Q: What does r2SCAN+rVV10 and r2SCAN give for W3MoSe4S4 (P3m1, no. 156)?
A: The mean LO phonon frequency ωLO is 36 meV.

Q: What does r²SCAN give for Ca4AsPO (I4mm, no. 107)?
A: The mean LO phonon frequency ωLO is 35 meV.

Q: What does r²SCAN give for Li4SrP2 (R-3m, no. 166)?
A: The mean LO phonon frequency ωLO is 37 meV.

Task: estimate the r²SCAN result for La3BO3N2 (Pnma, no. 62).
Answer: mean LO phonon frequency ωLO 59 meV